First-principles data

Zr2MnFeIr2Al2 in P-4m2 / r2SCAN+rVV10 (remark: doubtful) / formation enthalpy: -0.65 eV atom⁻¹
sodium hexafluorotantalate in P4_2/mcm / PET-MAD-S 1.6 (machine-learned potential) / G_VRH: 4.53 GPa / isotropic Young's modulus in the Voigt–Reuss–Hill (VRH) scheme: 12.98 GPa / C11: 56.69 GPa / C12: 26.08 GPa / C13: 19.74 GPa / C33: 46.45 GPa
Mg4AuCu2Al in C2/m, +1.5% shear strain between [100] and [010] / PET-OMat-S (machine-learned potential) (remark: doubtful) / strain energy: 0.369 meV/atom / shear stress: 0.460 GPa
AgCuZnSiSe4 in I-4 / HSE06 / threshold energy for strong absorption (10 per micrometer): 2.990 eV / optical reflectivity at a wavelength of 589 nm: 21.95 % / n(589 nm): 2.755 / k at 589 nm: 0.133 / n(193 nm): 2.293 / k at 193 nm: 1.548
Tl2MnSiS4 in I-42m, lattice parameters set to Tl2MnSiSe4 values / r²SCAN (remark: doubtful) / hole effective mass mh* harmonically averaged over directions: 1.970 mₑ
Tl2MnFCl3 in Immm / HSE06 (remark: not the ground state) / total magnetic moment per atom: 0.71 μ_B/atom
NbRu5Al4 in P4/mmm, under 1.5 GPa pressure / PBEsol / V/N: 13.6 Å3/atom
TaMo2C2 in R-3m / HISS / calculated Eg: 0.00 eV
Ni3Fe in I4/mmm, lattice parameters set to Ni3Al values / r²SCAN / nearest-neighbor distance averaged over all atoms: 2.468 angstrom / average of the 12 shortest interatomic distances from the Fe site: 2.499 angstrom
TiWRu3Co2Ni in I212121, at 8 GPa / SCAN / density of states N(E) averaged over approximately EF ± 0.4 eV: 0.869 states/eV per atom
KPtO6I in P312 / MACE-MPA-0 (machine-learned potential) / C44: 13.56 GPa / ν_VRH: 0.285 / longitudinal acoustic velocity (polycrystalline average): 3.899 km/s / transverse sound velocity vt of the polycrystalline aggregate: 2.139 km/s / Debye temperature from elastic wave velocities: 280.5 K
In3Al3P2As4 in P3m1, (0001) plane strained biaxially by -1.5% / vdW-DF3-opt1 / calculated lowest direct band-gap energy E_dir: 0.434 eV